First-principles data

We ran RPBE at r2SCAN's lattice on the Sn(Ge)–F(i) center in zinc blende SiGe (ordered alloy, defect charge +1, C1 with approximate Cs symmetry) (remark: the defect has a further local mode, which wasn't calculated) and found that its F–Si bond length at the defect (64-site supercell, single k-point) is 1.702 angstrom.